Crystal; Symmetry; Theory; Nb quadrupolar coupling constant CQ (absolute value) [MHz]; Highest zero-field quadrupole resonance frequency of the Nb nuclei [MHz]
orthorhombic Rb2CeNb2O7; Cmcm; r2SCAN+U; 34.2; 5.67